DFT results

compound, symmetry, case, theory, nearest-neighbor distance of Sn in the bulk [Å], "q_Löwdin(Sn), bulk [e]"
wolfram, "Im-3m, cubic", "Sn on W's site at the 1/2⟨111⟩ 71° mixed dislocation, dislocation with b = 1/2⟨111⟩ lying along ⟨111⟩ in the (110) slip plane, defect–image distance 8.2 Å along the line", PBEsol, 2.79, -0.28